Computed values

## bare Al(111), O atom (in ClMoO2; bonded to Mo, and to Al of the surface; one of 2 alike) of the adsorbed product of the step MoO2Cl2 → MoO2Cl* + Cl*, coverage 0.91 per nm²
RPBE ΔSCF on r2SCAN+rVV10 geometries results
remark: not checked against measurements; not fully relaxed in its magnetic state; the product may have lower forms
O 1s binding energy shift relative to O bonded to Mo in gas-phase MoO₂Cl₂ (work function of the adsorbate-free surface added): -4.50 eV

## amorphous In-Ga oxide (In:Ga = 1:5), O atom (of a hydroxyl; neighbours Ga at 2.07 Å (which has 5 O), In at 2.24 Å (6 O), In at 2.26 Å (6 O); H at 0.978 Å; 0.98 Å from the defect) at interstitial H (charge +1; as a hydroxyl; nearest metals In at 2.4 Å, Ga at 2.5 Å, In at 2.6 Å, Ga at 3.0 Å and Ga at 3.4 Å)
HSE06 ΔSCF on r2SCAN geometries results
remark: a learned potential made the glass; without the cell's charged background, about 0.2 eV higher per unit of positive charge
ΔBE(O 1s) relative to the O mean in the defect-free film: 1.15 eV